Calculated properties

r²SCAN-D4//ωB97X-D3(BJ) run on product complex formed when Sc(N(CH3)2)3 is protonolyzed by CH3OH in the gas phase to Sc(N(CH3)2)2(CH3O) and HN(CH3)2, S = 0 (remark: not checked against measurements) finished: relative enthalpy ΔH at 298 K (isolated reactants taken as zero) = -201.6 kJ mol⁻¹
HSE06+rVV10 on r²SCAN+rVV10 geometries run on Pb adatom on a free-standing 1T-HfS2 monolayer with a nearest-neighbour S divacancy across the layer, one vacancy in the top and one in the bottom face, initial adsorption site, periodic layer of 46 atoms per supercell (remark: the spin state depends on the k-mesh) finished: HOMO level, with the atom-side vacuum level as zero = -4.79 eV, ε_LUMO relative to E_vac on the atom's side = -4.51 eV